{"formula": "MoC", "sg": "F-43m", "xc": "DFT (LDA)", "atomic volume [Å^3/atom]": 12.3}